Calculated properties

Crystal	Space group	Functional	Density of states at the Fermi level [per eV per atom]
Ca3Ni2Ga9	Immm	r²SCAN	0.35